DFT results

MgZr<sub>3</sub> intermetallic (space group I4/mmm, tetragonal) by BEEF-vdW -> lowest Γ-point phonon frequency excluding acoustic modes (imaginary reported as negative) 107.5 cm⁻¹
SrHOI (space group P6<sub>3</sub>mc, hexagonal), under 1.5 GPa pressure by r2SCAN+D4 -> lowest Γ-point phonon frequency excluding acoustic modes (imaginary reported as negative) 32.69 cm⁻¹, average ε<sub>∞</sub> 3.351, directionally averaged long-wavelength refractive index 1.831, linear birefringence (e-ray index minus o-ray index) -0.008
TiNb<sub>2</sub>Cr intermetallic (space group P4/mmm, tetragonal) by r2SCAN -> lowest Γ-point phonon frequency excluding acoustic modes (imaginary reported as negative) 87.70 cm⁻¹
ordered AgGa<sub>0.5</sub>Al<sub>0.5</sub>Se<sub>2</sub> (space group I-42m, tetragonal) by r2SCAN -> lowest Γ-point phonon frequency excluding acoustic modes (imaginary reported as negative) 42.47 cm⁻¹